CH2NH2(ads) on Si-terminated MoSi2(112), tetragonal phase by r²SCAN+rVV10//rev-vdW-DF2 (remark: the same calculation in rev-vdW-DF2 missed its lab check) → reaction energy to form it from the gases CH4, NH3 and H2 0.40 eV